Relaxed structures from a DFT study of interstitial H near the interface of h-BN on monolayer WSe2

They can include metastable forms and reference structures, such as a clean host or a free molecule. Learned potentials proposed many of the starting structures, and made any amorphous part.

A periodic cell (B84HN84Se32W16, charge +1), relaxed in r2SCAN+rVV10:
217
Lattice="13.1978 0 0 0 11.4296 0 0 0 16.7688" pbc="T T T"
Se 1.706 0.26 1.574
Se 5.008 0.258 1.577
Se 8.305 0.261 1.579
Se 11.605 0.258 1.577
Se 0.056 3.117 1.575
Se 3.356 3.116 1.575
Se 6.656 3.118 1.578
Se 9.954 3.116 1.579
Se 1.708 5.973 1.576
Se 5.007 5.975 1.579
Se 8.308 5.973 1.583
Se 11.604 5.975 1.578
Se 0.056 8.83 1.577
Se 3.356 8.831 1.577
Se 6.656 8.83 1.584
Se 9.954 8.832 1.582
W 1.706 2.164 3.239
W 5.007 2.163 3.241
W 8.305 2.165 3.243
W 11.606 2.163 3.241
W 0.058 5.021 3.241
W 3.357 5.021 3.241
W 6.656 5.022 3.245
W 9.958 5.021 3.245
W 1.708 7.878 3.241
W 5.005 7.879 3.244
W 8.307 7.878 3.247
W 11.606 7.879 3.243
W 0.059 10.736 3.24
W 3.357 10.737 3.24
W 6.657 10.737 3.244
W 9.956 10.738 3.244
Se 1.706 0.261 4.904
Se 5.006 0.259 4.906
Se 8.306 0.261 4.909
Se 11.608 0.259 4.906
Se 0.057 3.116 4.905
Se 3.355 3.115 4.904
Se 6.654 3.116 4.908
Se 9.956 3.115 4.907
Se 1.708 5.973 4.905
Se 5.004 5.974 4.908
Se 8.307 5.972 4.91
Se 11.607 5.975 4.908
Se 0.058 8.831 4.905
Se 3.354 8.832 4.906
Se 6.654 8.831 4.91
Se 9.956 8.832 4.91
B 2.496 0.46 8.336
B 9.097 0.462 8.344
N 3.91 0.733 8.344
N 10.509 0.733 8.349
B 0.141 1.277 8.334
B 6.739 1.278 8.337
N 1.554 1.55 8.337
N 8.153 1.55 8.343
N 5.796 2.365 8.345
N 12.395 2.365 8.345
B 2.026 2.91 8.348
B 6.268 3.725 8.345
B 12.867 3.725 8.341
N 1.083 3.999 8.341
B 1.554 5.359 8.338
N 2.969 5.631 8.342
B 12.396 6.174 8.344
N 0.611 6.448 8.347
B 3.438 6.991 8.34
N 2.496 8.079 8.347
B 2.967 9.44 8.341
N 4.383 9.713 8.35
N 2.026 10.528 8.343
B 4.853 11.075 8.341
B 11.454 11.075 8.341
N 6.269 11.346 8.348
N 12.867 11.346 8.34
B 4.381 2.094 8.352
B 10.982 2.094 8.356
B 8.626 2.91 8.355
N 3.44 3.182 8.376
N 10.039 3.182 8.383
N 7.683 3.999 8.353
B 3.91 4.541 8.354
B 10.512 4.541 8.361
N 5.326 4.814 8.355
N 11.924 4.814 8.351
B 8.155 5.358 8.357
N 9.568 5.631 8.362
B 5.794 6.174 8.357
N 7.21 6.448 8.384
B 10.04 6.991 8.356
N 4.854 7.265 8.357
N 11.452 7.264 8.352
B 1.082 7.808 8.355
B 7.681 7.809 8.38
N 9.095 8.08 8.383
B 5.324 8.625 8.367
B 11.925 8.625 8.357
N 0.14 8.897 8.379
N 6.74 8.897 8.414
B 9.569 9.442 8.358
N 10.982 9.714 8.353
B 0.612 10.257 8.351
B 7.211 10.259 8.368
N 8.625 10.529 8.363
N 2.488 0.47 11.607
N 9.088 0.463 11.608
B 3.898 0.744 11.601
B 10.506 0.741 11.609
N 0.133 1.286 11.614
N 6.73 1.284 11.595
B 1.546 1.558 11.612
B 8.144 1.553 11.602
N 4.373 2.101 11.603
N 10.973 2.1 11.614
B 5.783 2.37 11.598
B 12.389 2.373 11.615
N 2.017 2.918 11.612
N 8.617 2.912 11.603
B 3.428 3.187 11.605
B 10.032 3.185 11.611
N 6.259 3.73 11.596
N 12.859 3.734 11.616
B 1.076 4.006 11.613
B 7.671 3.988 11.594
N 3.903 4.548 11.602
N 10.502 4.551 11.615
B 5.309 4.807 11.593
B 11.921 4.821 11.612
N 1.55 5.367 11.613
N 8.145 5.36 11.605
B 2.961 5.636 11.608
B 9.567 5.63 11.612
N 5.788 6.178 11.603
N 12.393 6.182 11.606
B 7.183 6.392 11.643
B 0.611 6.455 11.61
N 3.437 7 11.609
N 10.038 6.998 11.607
B 4.838 7.269 11.606
B 11.465 7.272 11.597
N 1.08 7.816 11.609
B 2.49 8.09 11.606
B 9.154 8.099 11.644
N 5.315 8.635 11.598
N 11.922 8.632 11.6
B 0.141 8.906 11.605
B 6.689 8.952 11.635
N 9.566 9.448 11.604
N 2.96 9.45 11.6
B 4.362 9.731 11.59
B 10.992 9.726 11.595
N 0.606 10.266 11.608
N 7.201 10.268 11.598
B 2.017 10.541 11.605
B 8.621 10.543 11.606
N 4.844 11.083 11.593
N 11.448 11.082 11.604
B 6.25 11.365 11.588
B 12.864 11.356 11.608
N 7.675 7.815 11.886
H 7.667 7.824 12.928
N 3.441 3.177 14.85
B 2.497 0.455 14.885
B 9.098 0.459 14.902
N 3.912 0.728 14.88
N 10.51 0.728 14.887
B 0.142 1.272 14.889
B 6.741 1.274 14.899
N 1.556 1.544 14.883
N 8.155 1.545 14.893
B 4.382 2.088 14.873
B 10.983 2.089 14.877
N 5.797 2.36 14.884
N 12.396 2.36 14.882
B 2.027 2.905 14.874
B 8.628 2.905 14.888
N 10.04 3.177 14.859
B 6.269 3.72 14.903
B 12.869 3.72 14.889
N 1.085 3.993 14.884
N 7.684 3.994 14.906
B 3.91 4.536 14.883
B 10.514 4.535 14.894
N 5.326 4.809 14.9
N 11.925 4.809 14.89
B 8.157 5.35 14.941
B 1.554 5.353 14.891
N 2.97 5.626 14.892
N 9.569 5.626 14.926
B 5.792 6.168 14.936
B 12.397 6.169 14.899
N 0.611 6.442 14.884
B 3.436 6.986 14.905
B 10.044 6.983 14.944
N 4.854 7.26 14.919
N 11.453 7.259 14.91
B 1.082 7.803 14.876
N 2.496 8.074 14.886
B 5.321 8.62 14.918
B 11.927 8.62 14.894
N 0.14 8.891 14.854
N 6.742 8.89 14.908
B 2.967 9.435 14.893
B 9.572 9.44 14.936
N 4.384 9.708 14.898
N 10.982 9.709 14.906
B 0.613 10.252 14.875
B 7.213 10.257 14.916
N 2.027 10.523 14.88
N 8.626 10.524 14.914
B 4.854 11.07 14.899
B 11.455 11.07 14.898
N 6.27 11.341 14.9
N 12.868 11.34 14.887
N 7.211 6.444 14.952
B 7.682 7.803 15.001
N 9.095 8.074 14.954

A periodic cell (B84HN84Se32W16, net moment 1 μB), relaxed in r2SCAN+rVV10:
217
Lattice="13.1978 0 0 0 11.4296 0 0 0 16.7688" pbc="T T T"
Se 8.256 10.134 1.482
Se 6.575 1.547 1.577
Se 3.279 1.55 1.583
Se 9.875 1.557 1.583
Se 13.182 1.551 1.582
Se 1.628 4.402 1.582
Se 4.934 4.395 1.563
Se 8.226 4.41 1.576
Se 11.537 4.414 1.574
Se 3.27 7.255 1.58
Se 6.562 7.279 1.595
Se 9.876 7.261 1.576
Se 13.178 7.267 1.578
Se 1.636 10.129 1.561
Se 4.924 10.107 1.587
Se 11.534 10.119 1.583
W 8.223 0.548 3.226
W 1.629 0.586 3.244
W 4.928 0.593 3.239
W 11.531 0.6 3.238
W 3.295 3.461 3.245
W 6.58 3.457 3.24
W 9.888 3.476 3.24
W 13.174 3.455 3.245
W 1.624 6.308 3.245
W 4.898 6.277 3.241
W 8.227 6.311 3.237
W 11.529 6.314 3.241
W 0.009 9.176 3.241
W 3.246 9.155 3.242
W 6.666 9.233 3.227
W 9.842 9.184 3.225
Se 3.283 1.547 4.905
Se 6.586 1.54 4.894
Se 9.866 1.55 4.888
Se 13.176 1.547 4.905
Se 1.628 4.402 4.91
Se 4.94 4.395 4.922
Se 8.226 4.412 4.905
Se 11.532 4.416 4.912
Se 3.273 7.256 4.907
Se 6.566 7.29 4.877
Se 9.871 7.274 4.895
Se 13.174 7.269 4.908
Se 1.635 10.127 4.925
Se 4.938 10.103 4.886
Se 11.522 10.115 4.888
Se 8.259 10.134 4.952
B 6.28 0.91 8.347
B 10.523 1.726 8.348
B 8.166 2.543 8.344
B 7.695 4.991 8.349
B 9.58 6.625 8.348
B 7.222 7.44 8.345
B 4.866 8.257 8.346
B 11.466 8.257 8.347
B 4.395 10.706 8.349
B 10.995 10.706 8.348
B 2.038 0.092 8.37
B 8.638 0.093 8.363
N 3.452 0.364 8.362
N 10.051 0.364 8.358
B 12.88 0.91 8.352
N 1.096 1.181 8.362
N 7.695 1.181 8.355
B 3.923 1.726 8.352
N 5.337 1.998 8.356
N 11.936 1.998 8.357
B 1.567 2.542 8.353
N 2.981 2.815 8.36
N 9.58 2.815 8.353
B 5.808 3.359 8.364
B 12.407 3.359 8.368
N 0.624 3.63 8.361
N 7.223 3.631 8.353
B 3.453 4.176 8.37
B 10.052 4.176 8.364
N 4.866 4.447 8.396
N 11.465 4.447 8.395
B 1.096 4.991 8.358
N 2.51 5.264 8.366
N 9.109 5.264 8.357
B 5.338 5.807 8.367
B 11.937 5.807 8.37
N 0.153 6.079 8.367
N 6.752 6.079 8.358
B 2.981 6.625 8.356
N 4.396 6.896 8.36
N 10.995 6.896 8.358
B 0.624 7.44 8.356
N 2.038 7.713 8.363
N 8.636 7.713 8.353
N 6.28 8.53 8.353
N 12.879 8.53 8.358
B 2.508 9.074 8.368
B 9.108 9.073 8.361
N 3.923 9.345 8.356
N 10.522 9.345 8.354
B 0.153 9.89 8.367
B 6.751 9.89 8.362
N 1.567 10.162 8.398
N 8.165 10.162 8.399
N 5.809 10.979 8.356
N 12.408 10.979 8.358
B 8.167 10.165 11.52
N 2.041 0.097 11.636
N 8.638 0.095 11.583
B 3.453 0.37 11.627
B 10.058 0.371 11.597
N 6.282 0.913 11.611
N 12.881 0.913 11.633
B 1.098 1.186 11.632
B 7.693 1.189 11.597
N 3.925 1.73 11.632
N 10.524 1.729 11.625
B 5.337 2.004 11.622
B 11.94 2.002 11.629
N 1.569 2.546 11.636
N 8.167 2.545 11.626
B 2.982 2.819 11.632
B 9.582 2.819 11.625
N 5.81 3.362 11.633
N 12.409 3.362 11.637
B 0.626 3.635 11.634
B 7.223 3.635 11.628
N 3.454 4.179 11.636
N 10.052 4.178 11.637
B 4.866 4.451 11.632
B 11.467 4.451 11.634
N 1.097 4.995 11.637
N 7.696 4.994 11.635
B 2.511 5.267 11.634
B 9.11 5.265 11.63
N 5.339 5.811 11.634
N 11.938 5.812 11.637
B 0.155 6.084 11.634
B 6.752 6.081 11.624
N 2.983 6.628 11.637
N 9.581 6.628 11.627
B 4.395 6.899 11.629
B 10.997 6.899 11.625
N 0.626 7.445 11.637
N 7.225 7.444 11.614
B 2.04 7.716 11.634
B 8.638 7.711 11.598
N 4.869 8.261 11.624
N 11.467 8.261 11.625
B 6.279 8.528 11.597
B 12.883 8.533 11.629
N 2.512 9.077 11.635
N 9.109 9.078 11.584
B 3.924 9.349 11.623
B 10.53 9.349 11.597
N 0.155 9.894 11.634
N 6.755 9.893 11.583
B 1.57 10.166 11.632
N 4.397 10.71 11.624
N 10.996 10.71 11.612
B 5.806 10.985 11.596
B 12.413 10.983 11.623
H 8.178 10.157 13.615
N 8.177 10.16 14.655
B 2.045 0.089 14.897
B 8.67 0.15 14.915
N 3.46 0.362 14.915
N 10.065 0.366 14.941
B 6.286 0.915 14.941
B 12.892 0.909 14.917
N 1.106 1.178 14.902
N 7.709 1.185 14.948
B 3.931 1.723 14.916
B 10.542 1.737 14.947
N 5.35 1.995 14.915
N 11.949 1.998 14.921
B 1.579 2.539 14.909
N 2.993 2.812 14.901
N 9.593 2.816 14.938
B 5.82 3.36 14.905
B 12.423 3.359 14.902
N 0.637 3.627 14.902
N 7.235 3.632 14.927
B 3.464 4.172 14.89
B 10.069 4.176 14.917
N 4.88 4.445 14.866
N 11.479 4.445 14.878
B 1.11 4.987 14.905
B 7.709 4.992 14.93
N 2.523 5.26 14.898
N 9.123 5.262 14.93
B 5.347 5.804 14.903
B 11.955 5.801 14.906
N 0.167 6.075 14.903
N 6.765 6.081 14.917
B 2.989 6.619 14.913
N 4.406 6.892 14.92
N 11.01 6.891 14.934
B 0.638 7.434 14.916
B 7.231 7.432 14.945
N 2.049 7.709 14.908
B 4.861 8.249 14.949
B 11.49 8.244 14.948
N 12.893 8.525 14.922
B 9.16 9.025 14.92
B 2.513 9.069 14.906
N 3.93 9.342 14.934
N 10.537 9.339 14.949
B 0.165 9.886 14.903
B 6.701 9.877 14.917
N 1.575 10.159 14.87
B 4.389 10.703 14.946
B 11.014 10.705 14.938
N 5.816 10.977 14.947
N 12.417 10.976 14.913
B 8.181 2.557 14.952
B 9.602 6.611 14.951
N 8.651 7.708 14.952
N 6.286 8.528 14.951

A periodic cell (B84HN84Se32W16, charge -1), relaxed in r2SCAN+rVV10:
217
Lattice="13.1978 0 0 0 11.4296 0 0 0 16.7688" pbc="T T T"
Se 2.672 0.355 1.568
Se 5.973 0.352 1.558
Se 9.269 0.355 1.568
Se 12.572 0.352 1.569
Se 1.027 3.21 1.57
Se 4.322 3.205 1.569
Se 7.625 3.209 1.568
Se 10.92 3.207 1.569
Se 2.675 6.067 1.57
Se 5.97 6.069 1.569
Se 9.272 6.066 1.568
Se 12.57 6.069 1.57
Se 1.023 8.922 1.569
Se 4.327 8.926 1.569
Se 7.62 8.922 1.567
Se 10.925 8.926 1.569
W 2.675 2.257 3.238
W 5.975 2.253 3.231
W 9.273 2.257 3.237
W 12.574 2.258 3.234
W 1.024 5.116 3.234
W 4.324 5.112 3.235
W 7.622 5.114 3.233
W 10.922 5.113 3.234
W 2.676 7.972 3.234
W 5.974 7.972 3.237
W 9.274 7.972 3.233
W 12.573 7.973 3.237
W 1.025 10.829 3.234
W 4.327 10.832 3.232
W 7.62 10.83 3.232
W 10.921 10.831 3.234
Se 2.674 0.351 4.9
Se 5.972 0.352 4.899
Se 9.269 0.351 4.899
Se 12.57 0.352 4.898
Se 1.023 3.211 4.901
Se 4.327 3.207 4.9
Se 7.62 3.209 4.899
Se 10.924 3.209 4.9
Se 2.673 6.067 4.899
Se 5.972 6.066 4.901
Se 9.27 6.067 4.897
Se 12.57 6.067 4.9
Se 1.027 8.924 4.9
Se 4.323 8.927 4.9
Se 7.625 8.925 4.899
Se 10.92 8.926 4.9
B 2.376 0.888 8.343
B 8.972 0.888 8.347
N 3.789 1.161 8.342
N 10.388 1.161 8.336
B 0.018 1.704 8.348
N 1.432 1.976 8.337
N 8.031 1.976 8.343
B 4.26 2.521 8.346
B 10.858 2.521 8.338
N 5.674 2.793 8.338
N 12.273 2.793 8.329
B 1.903 3.337 8.341
B 8.501 3.336 8.343
N 3.316 3.61 8.345
N 9.915 3.61 8.342
B 6.145 4.153 8.338
B 12.744 4.154 8.334
N 0.96 4.427 8.335
N 7.559 4.427 8.334
N 5.202 5.242 8.339
N 11.801 5.242 8.337
B 1.433 5.787 8.35
B 8.03 5.787 8.348
B 5.674 6.602 8.339
B 12.273 6.603 8.336
N 0.489 6.876 8.333
N 7.088 6.875 8.333
B 3.318 7.419 8.349
B 9.915 7.419 8.345
N 4.731 7.691 8.337
N 11.33 7.691 8.333
B 0.961 8.237 8.336
B 7.558 8.237 8.34
N 2.375 8.508 8.33
N 8.974 8.508 8.329
B 5.202 9.053 8.347
B 11.801 9.053 8.337
N 0.017 9.325 8.34
N 6.615 9.324 8.349
B 2.847 9.869 8.338
B 9.444 9.87 8.338
N 4.26 10.141 8.342
N 10.859 10.142 8.334
N 1.903 10.957 8.339
N 8.502 10.957 8.346
B 4.734 0.073 8.366
B 11.331 0.073 8.35
N 6.145 0.344 8.375
N 12.745 0.344 8.368
B 6.616 1.702 8.364
B 3.788 4.97 8.356
B 10.386 4.97 8.352
N 2.846 6.059 8.369
N 9.445 6.059 8.365
B 0.489 10.686 8.353
B 7.086 10.686 8.37
N 4.711 0.072 11.614
N 11.326 0.074 11.608
B 12.739 0.346 11.607
N 2.365 0.891 11.584
N 8.971 0.892 11.618
B 3.789 1.155 11.604
B 10.377 1.162 11.614
N 0.013 1.707 11.608
N 6.62 1.725 11.612
B 1.429 1.978 11.602
B 8.019 1.982 11.603
N 4.257 2.525 11.618
N 10.856 2.524 11.61
B 5.681 2.794 11.603
B 12.268 2.795 11.611
N 1.901 3.34 11.612
N 8.503 3.346 11.583
B 3.32 3.608 11.617
B 9.913 3.613 11.6
N 6.144 4.164 11.581
N 12.742 4.156 11.61
B 0.96 4.427 11.614
B 7.558 4.43 11.588
N 3.787 4.974 11.613
N 10.388 4.974 11.604
B 5.203 5.248 11.601
B 11.8 5.244 11.61
N 1.43 5.789 11.614
N 8.031 5.791 11.595
B 2.847 6.062 11.614
B 9.444 6.062 11.601
N 5.673 6.609 11.604
N 12.272 6.605 11.611
B 0.488 6.877 11.612
B 7.088 6.88 11.595
N 3.315 7.423 11.61
N 9.917 7.421 11.599
B 4.732 7.702 11.613
B 11.329 7.694 11.606
N 0.957 8.237 11.606
N 7.561 8.235 11.582
B 2.373 8.512 11.6
B 8.972 8.511 11.589
N 5.2 9.056 11.616
N 11.8 9.053 11.604
B 0.015 9.327 11.605
B 6.621 9.335 11.603
N 2.838 9.87 11.581
N 9.447 9.868 11.581
B 10.855 10.142 11.598
B 4.256 10.154 11.602
N 0.483 10.687 11.601
N 7.097 10.676 11.614
B 1.899 10.96 11.59
B 8.492 10.955 11.603
B 6.143 0.348 11.914
H 6.143 0.348 13.277
B 6.14 0.348 14.627
B 12.742 0.35 14.918
N 0.956 0.622 14.921
N 7.572 0.624 14.938
B 3.791 1.17 14.94
B 10.384 1.165 14.944
N 11.799 1.439 14.925
N 5.185 1.451 14.934
B 1.427 1.983 14.927
B 8.026 1.972 14.937
B 5.662 2.791 14.924
B 12.268 2.799 14.902
N 0.482 3.072 14.894
N 7.082 3.069 14.895
B 3.311 3.615 14.944
B 9.911 3.614 14.927
N 4.722 3.891 14.938
N 11.326 3.889 14.899
B 0.954 4.431 14.901
B 7.55 4.423 14.903
N 2.366 4.704 14.926
N 8.968 4.702 14.916
B 5.196 5.246 14.928
B 11.795 5.248 14.896
N 0.011 5.52 14.892
N 6.611 5.516 14.913
B 2.839 6.064 14.926
B 9.436 6.063 14.91
N 4.252 6.334 14.938
N 10.852 6.337 14.907
B 0.482 6.881 14.908
B 7.08 6.877 14.932
N 1.895 7.152 14.917
N 8.496 7.152 14.914
B 4.724 7.695 14.944
B 11.322 7.699 14.902
N 12.738 7.969 14.917
B 2.37 8.513 14.91
B 8.963 8.518 14.897
N 3.779 8.78 14.926
N 10.382 8.785 14.886
B 0.015 9.331 14.907
B 6.603 9.332 14.939
N 1.427 9.602 14.895
N 8.026 9.601 14.903
B 4.263 10.142 14.923
B 10.854 10.146 14.91
N 5.663 10.399 14.935
N 12.27 10.418 14.915
B 1.906 10.964 14.903
B 8.495 10.971 14.928
N 3.312 11.234 14.904
N 9.918 11.234 14.938
N 2.835 2.258 14.966
N 9.445 2.256 14.966
N 6.138 7.962 14.968

A periodic cell (B84HN84Se32W16, charge -1), relaxed in r2SCAN+rVV10:
217
Lattice="13.1978 0 0 0 11.4296 0 0 0 16.7688" pbc="T T T"
Se 0.403 2.809 1.571
Se 3.708 2.812 1.571
Se 7.002 2.807 1.571
Se 10.305 2.811 1.569
Se 2.053 5.671 1.571
Se 5.355 5.668 1.571
Se 8.651 5.67 1.571
Se 11.952 5.668 1.569
Se 0.407 8.528 1.57
Se 3.704 8.524 1.571
Se 7.007 8.527 1.57
Se 10.3 8.524 1.568
Se 2.055 11.383 1.57
Se 5.354 11.385 1.569
Se 8.654 11.382 1.559
Se 11.95 11.385 1.569
W 2.056 1.86 3.234
W 5.355 1.858 3.238
W 8.655 1.854 3.232
W 11.953 1.858 3.237
W 0.405 4.715 3.235
W 3.705 4.717 3.237
W 7.004 4.714 3.236
W 10.303 4.716 3.235
W 2.055 7.574 3.238
W 5.357 7.575 3.235
W 8.654 7.573 3.238
W 11.954 7.575 3.233
W 0.404 10.432 3.236
W 3.705 10.43 3.236
W 7.007 10.433 3.233
W 10.3 10.432 3.233
Se 0.406 2.811 4.901
Se 3.704 2.811 4.902
Se 7.008 2.809 4.902
Se 10.302 2.81 4.9
Se 2.052 5.667 4.901
Se 5.354 5.67 4.9
Se 8.652 5.667 4.902
Se 11.952 5.671 4.898
Se 0.404 8.526 4.901
Se 3.707 8.526 4.902
Se 7.005 8.527 4.901
Se 10.305 8.527 4.9
Se 2.054 11.386 4.899
Se 5.354 11.381 4.901
Se 8.653 11.385 4.901
Se 11.948 11.382 4.901
B 4.906 0.18 8.342
B 11.502 0.18 8.345
N 12.918 0.453 8.345
B 2.548 0.996 8.346
N 3.961 1.269 8.334
N 10.56 1.268 8.339
B 0.19 1.813 8.34
B 6.79 1.812 8.348
N 1.605 2.085 8.33
N 8.204 2.085 8.337
B 4.433 2.63 8.345
B 11.03 2.628 8.345
N 5.846 2.902 8.343
N 12.445 2.902 8.339
B 2.076 3.446 8.336
B 8.674 3.445 8.34
N 3.489 3.719 8.348
N 10.088 3.719 8.346
B 12.916 4.262 8.347
N 1.133 4.534 8.33
N 7.731 4.534 8.332
B 1.605 5.895 8.335
B 8.203 5.895 8.338
N 3.019 6.168 8.342
N 9.618 6.168 8.341
B 5.847 6.711 8.348
B 12.445 6.711 8.343
N 0.662 6.984 8.33
N 7.26 6.983 8.334
B 3.49 7.528 8.338
B 10.088 7.529 8.341
N 4.904 7.8 8.33
N 11.503 7.8 8.328
B 1.132 8.345 8.34
B 7.732 8.345 8.35
N 2.546 8.617 8.338
N 9.145 8.616 8.345
B 5.377 9.161 8.34
B 11.973 9.162 8.339
N 0.19 9.434 8.346
B 3.019 9.978 8.349
N 4.432 10.249 8.332
N 11.031 10.249 8.338
N 6.319 0.453 8.351
B 9.146 0.994 8.362
B 6.317 4.262 8.352
B 3.962 5.079 8.358
B 10.56 5.079 8.355
N 5.375 5.35 8.368
N 11.974 5.35 8.364
N 6.789 9.434 8.354
B 9.616 9.978 8.364
B 0.662 10.794 8.358
B 7.263 10.794 8.373
N 2.076 11.065 8.366
N 8.675 11.065 8.373
N 4.898 0.188 11.586
N 11.503 0.189 11.618
B 6.321 0.452 11.605
B 12.91 0.459 11.615
N 2.546 1.005 11.609
N 9.153 1.023 11.613
B 3.961 1.276 11.604
B 10.551 1.28 11.604
N 0.191 1.821 11.61
N 6.79 1.822 11.617
B 1.603 2.092 11.612
B 8.213 2.091 11.603
N 4.433 2.637 11.613
N 11.036 2.643 11.583
B 5.853 2.906 11.617
B 12.445 2.91 11.6
N 2.077 3.453 11.611
N 8.677 3.461 11.581
B 3.493 3.725 11.615
B 10.09 3.728 11.589
N 6.32 4.271 11.612
N 12.92 4.271 11.604
B 1.135 4.542 11.611
B 7.735 4.545 11.601
N 3.963 5.086 11.616
N 10.564 5.089 11.596
B 5.379 5.36 11.615
B 11.976 5.359 11.601
N 1.607 5.902 11.612
N 8.205 5.906 11.604
B 3.021 6.174 11.613
B 9.62 6.177 11.595
N 5.848 6.72 11.611
N 12.45 6.718 11.6
B 0.663 6.991 11.607
B 7.265 7 11.614
N 3.49 7.535 11.607
N 10.094 7.533 11.581
B 4.905 7.809 11.601
B 11.505 7.808 11.589
N 1.135 8.351 11.605
N 7.733 8.354 11.617
B 2.548 8.624 11.606
B 9.154 8.633 11.602
N 5.37 9.167 11.583
N 11.98 9.166 11.581
B 0.19 9.44 11.6
B 6.789 9.451 11.604
N 3.016 9.984 11.602
N 9.63 9.973 11.612
B 4.432 10.257 11.592
B 11.024 10.252 11.603
N 0.661 10.801 11.61
N 7.244 10.799 11.616
B 2.073 11.073 11.608
B 8.676 11.075 11.915
H 8.679 11.075 13.277
B 8.674 11.078 14.627
B 6.325 0.472 14.939
B 12.918 0.467 14.944
N 1.135 0.74 14.921
N 7.718 0.752 14.93
B 3.961 1.284 14.931
B 10.56 1.273 14.941
B 1.603 2.101 14.9
B 8.195 2.092 14.919
N 3.016 2.373 14.904
N 9.616 2.37 14.904
B 5.845 2.917 14.938
B 12.445 2.916 14.923
N 0.662 3.19 14.887
N 7.256 3.192 14.924
B 3.488 3.733 14.908
B 10.085 3.724 14.909
N 4.9 4.006 14.929
N 11.502 4.004 14.92
B 1.131 4.549 14.893
B 7.729 4.547 14.924
N 2.545 4.821 14.897
N 9.145 4.818 14.917
B 5.373 5.365 14.926
B 11.97 5.365 14.91
N 0.189 5.638 14.907
N 6.786 5.636 14.938
B 3.016 6.182 14.908
B 9.614 6.178 14.931
N 4.428 6.453 14.915
N 11.029 6.453 14.91
B 0.658 7 14.906
B 7.259 6.997 14.949
N 2.074 7.271 14.916
B 4.903 7.814 14.91
B 11.496 7.819 14.895
N 6.312 8.081 14.939
N 12.915 8.086 14.898
B 2.549 8.632 14.905
B 9.137 8.634 14.935
N 3.961 8.903 14.886
N 10.56 8.902 14.892
B 0.191 9.448 14.918
B 6.798 9.444 14.931
N 1.606 9.719 14.919
N 8.197 9.701 14.938
B 4.44 10.265 14.903
B 11.029 10.271 14.927
N 5.846 10.535 14.911
N 12.452 10.535 14.943
B 2.078 11.081 14.919
N 3.49 11.353 14.921
N 10.106 11.354 14.939
N 5.369 1.559 14.964
N 11.979 1.558 14.964
N 8.672 7.263 14.966
